## tungsten diphosphide in C2/m, #12, (100) surface, 14.8 Å thick layer
PET-MAD-S 1.6 (machine-learned potential) results
surface energy: 1.58 J/m2

## copper chromium diselenide in R3m, #160, (11-20) surface, 3.7 Å thick layer
GGA-PBEsol results
surface energy: 0.47 J/m2